As measured, unstrained PtS (tetragonal, B17, P42/mmc) has an optical gap of 0.8 eV (polycrystal). Calculations on platinum(II) sulfide [P4_2/mmc] (uniaxially strained by -1.5% along [001]) with GW (G₀W₀@PBEsol) yield a calculated energy band gap of 1.28 eV.

With DFT-r2SCAN, we obtain for gold(I) sulfide [Pn-3m] a calculated energy band gap of 2.44 eV.